{"formula": "Zr3V2Ge3", "sg": "P63/mcm", "xc": "r²SCAN", "remark": "With all its spins parallel, the crystal lies 117 meV per spin above this order in r2SCAN, which is far less than in the model. So its spins don't follow the model, and none of these values can be relied on", "mean spins with what they induce (V) [μB]": 1.39}
{"formula": "CaMnInCl5", "sg": "C2/c", "xc": "r²SCAN+U+rVV10", "mean spins with what they induce (Mn) [μB]": 5}